DFT results

Formula; Space group; Functional; Remark; ω_max(Γ) [cm-1]
Pb3GeSn2; Imm2; SevenNet-0 (machine-learned potential); "doubtful: it relaxed to a cell whose proportions differ from the given one's by over 8%; without LO-TO splitting"; 180